Computed values

Calculations on the ligand transfer Cl* + Si(CH3)3(NMe2) → NMe2* + SiCl(CH3)3, which hands NMe2 to a top Mg atom (originally bonded to 5 Cl) on MgCl2(10-14) (1.56 nm² cell) with r2SCAN+rVV10 yield a ZPE correction to the activation energy from the adsorbed state of -0.02 eV, a change in zero-point energy from the separated reactants to the transition state of -0.02 eV, a ZPE contribution to the adsorption energy of the unreacted adsorbed state of 0 eV and a ΔE$_{ZPE}$ for the reaction, from isolated reactants to isolated products of -0.01 eV.